DFT results

crystal  case  theory  remark  I_IR lost per cell (one line of equal height) [km/mol]
α-cristobalite SiO2(101) with 4.9 single silanols per nm²  loss peak (mostly the O-H stretch of weakly hydrogen-bonded OH bonded to Si; the lower in wavenumber of 2 such) in the infrared difference spectrum (after less before, reacting groups only, field normal to the surface, 20 cm-1 line width) of the step O-H* + Si(nPr)Cl3 → O-SiCl3* + C3H8, 1.6 nm² cell  r²SCAN+rVV10  not checked against measurements; the product may have lower forms  18
bare Ru(0001)  loss peak (mostly the antisymmetric C-H stretch of CH3 bonded to C) in the infrared difference spectrum (after less before, reacting groups only, field normal to the surface, 20 cm-1 line width) of the step Et* → CH2=CH2* + H* (earlier: Et is adsorbed alone), 1.0 nm² cell  r²SCAN+rVV10  not checked against measurements; the product may have lower forms  4.8
β-Si3N4(0001) surface terminated with 6.0 NH2 and 6.0 NH per nm²  loss peak (mostly the antisymmetric N-H stretch of weakly hydrogen-bonded NH2 bonded to Hf and Si) in the infrared difference spectrum (after less before, reacting groups only, field normal to the surface, 20 cm-1 line width) of the step N-HfCl3* + N2H4 → N-HfCl2(NHNH2)* + HCl (earlier: HfCl4 binds at N-H and loses Cl as HCl), cell area 1.5 nm²  r²SCAN+rVV10  not checked against measurements; the product may have lower forms  8.3